Computed values

Within r²SCAN shifted to the HSE06 gap, monoclinic NaCrHfS4 [P2/m] is found to have a computed blueshift of the absorption onset from the bandgap of 0.12 eV, a direct optical absorption onset E_onset at 10 μm⁻¹ of 2.64 eV, a direct optical absorption coefficient α at λ = 589 nm of 0.00 per μm and a limiting efficiency of a 0.5-micrometre-thick solar cell based on the direct absorption spectrum of 16.2 %.
orthorhombic ScNbMo14 [Cmmm] was studied in r2SCAN meta-GGA, where its enthalpy of formation equals 0.0 eV/atom.
Within r2SCAN meta-GGA, trigonal SrCrOsO6 [P312] is found to have an effective mass of electrons in the (001) plane of 0.78 m_e.
monoclinic CuAlSeS [Cc] was studied in r2SCAN meta-GGA, where its unsigned quadrupole coupling constant (QCC) of S equals 6.45 MHz and its maximum sulfur nuclear quadrupole resonance (NQR) frequency equals 3.66 MHz.